Cu3In in P-3m1, at a pressure of 2 GPa / LDA / average electron speed at the Fermi level: 8.587 10⁵ m/s
Au5Cu3Sn8 in P2/m, -1% uniaxial strain along [001] / PBEsol / density of states within about 0.4 eV of the Fermi energy: 0.349 states/eV per atom / energy difference ΔE with respect to the unstrained lattice: 1.025 meV/atom / uniaxial stress (+ tensile, − compressive): -1.523 GPa
CaO6SrTi2 in I-42m, biaxially strained by -3% in the (001) plane / PBEsol (remark: doubtful) / average electron effective mass: 0.91 m0
Cd3ZnO4 in P-6m2 / r²SCAN (remark: doubtful) / density of states within about 0.2 eV of the Fermi energy: 0.013 states/eV per atom
C2Cr3Fe3Ni2 in P-4m2, -1.6% axial strain in the [110] direction / PBEsol (remark: doubtful) / unit-cell parameter a: 3.711 angstrom / c-axis length: 7.485 angstrom / crystallographic density Dx: 7.492 g/cc / mean nearest-neighbour distance: 2.005 angstrom / shortest Ni–neighbor distance in the first coordination shell: 2.589 angstrom / longest center-to-vertex distance in the Ni coordination polyhedron: 2.683 angstrom
B2SiV5 T2 phase, +1% axial strain in the [001] direction / r²SCAN / density of states within about 0.4 eV of the Fermi energy: 0.430 states/eV per atom / energy difference ΔE with respect to the unstrained lattice: 1.299 meV/atom / uniaxial stress (+ tensile, − compressive): 3.821 GPa
Na2InCrO4 in C2/m, -0.75% biaxial strain in the (001) plane / MACE-MPA-0 (machine-learned potential) / energy difference ΔE with respect to the unstrained lattice: 0.904 meV/atom / average in-plane stress (tensile positive): -1.641 GPa
Mg5S3Te2 in R3m / PET-OMat-S (machine-learned potential) / formation energy from the elements: -1.14 eV per atom